DFT results

Q: What does PET-OMAD-S (machine-learned potential) give for Se₄WZn (P2/c, #13)?
A: The atomic volume is 21.8 A^3/atom.

Task: estimate the MS2 result for InAlAsSb (Pmc21).
Answer: theoretical E_gap 0.63 eV

Q: What does DFT (PBEsol) give for KAlS2 (C2)?
A: The electron band mass is 0.37 m_e.

Task: estimate the DFT-LDA result for PbZrF₆ (lead hexafluorozirconate) (Cmme, #67) (remark: doubtful: it includes the strain energy of another functional's geometry).
Answer: formation enthalpy -3.48 eV/atom

Q: What does DFT (PBEsol) give for As₃OZr₄ (Cmmm, #65)?
A: The density of states N(E) averaged over approximately E_F ± 0.2 eV is 0.469 states/eV per atom.

Task: estimate the rMS-RPBEl result for WMoNi2 (P4/mmm) (remark: doubtful).
Answer: mean Fermi velocity ⟨v_F⟩ 3.563 10⁵ m/s

Task: estimate the MS1 result for Al₆As₇B (R3m, #160).
Answer: theoretical min. direct gap 0.883 eV

Task: estimate the r2SCAN meta-GGA result for Cd₂Pd (C2/m, #12).
Answer: atomic volume 18.1 A^3/atom

Task: estimate the r2SCAN+D3(BJ) result for Hf₃NbSe₈ (P6̄m2, #187).
Answer: density of states N(E) averaged over approximately E_F ± 0.4 eV 0.326 states/eV per atom

Q: What does r2SCAN meta-GGA give for LaInS2 (R-3m) (+3% biaxial strain in the (0001) plane, other dimensions held)?
A: The theoretical E_gap is 1.96 eV.

Task: estimate the r2SCAN meta-GGA result for HfTa2AlC4 (P1).
Answer: density of states N(E) averaged over approximately E_F ± 0.4 eV 0.163 states/eV per atom and E − E(C2/m ordering) -5.661 meV per atom

Task: estimate the r2SCAN meta-GGA result for CrHfN (P4/nmm, #129) (uniaxial strain ∥ [001]: +2%).
Answer: atomic volume 12.0 A^3/atom

Q: What does PBEsol+SOC give for PbZr (I4₁/amd, #141)?
A: The density of states N(E) averaged over approximately E_F ± 0.2 eV is 0.680 states/eV per atom.

Q: What does r2SCAN+rVV10 give for C₂PbSi (R3m, #160)?
A: The theoretical E_gap is 0.00 eV.

Q: What does HSE06 hybrid DFT give for Au₄In₂Mg (I4/mmm, #139)?
A: The density of states N(E) averaged over approximately E_F ± 0.2 eV is 0.267 states/eV per atom.

Task: estimate the r2SCAN meta-GGA result for O₁₂Ru₇Si₂ (C2/c, #15).
Answer: mean distance between the Ru site and its first-shell neighbors 2.140 Å